| Formula | Method | Shortest adsorbate-to-substrate B–Cu bond distance [angstrom] | Shortest adsorbate-to-substrate H–Cu bond distance [angstrom] | Longest intra-adsorbate B-H bond length [angstrom] |
|---|---|---|---|---|
| BH2_ads on copper (111) | rev-vdW-DF2 | 2.03 | 1.74 | 1.27 |